Simulation summary

[r²SCAN+rVV10] Nb3Sn(100) (Pm-3n) covered by Zr3AlN(021) (Cmcm): interface separation energy = 3.57 J/m², minimum interfacial distance = 2.58 Å, contact potential difference = 0.41 eV
[r²SCAN+rVV10] Pmmn Ag3Sn(001) on P-31m BaSb2O6(11-20) (remark: this method failed a lab check: work of separation): interface separation energy = 1.07 J/m²
[r²SCAN+rVV10] Bi(0001)/W2C(111) (ζ-Fe2N type): work of interfacial separation per unit area = 1.94 J/m², interfacial work of adhesion (bounded above by 2γ of the metal) = 0.62 J/m², Young contact angle θY = 0 deg, equilibrium interfacial distance d0 = 1.39 Å
[r²SCAN+rVV10] Pca21 ZrO2(100) on P63mc AlN(10-10): interface separation energy = 2.35 J/m², minimum interfacial distance = 1.79 Å, interface dipole = 0.19 eV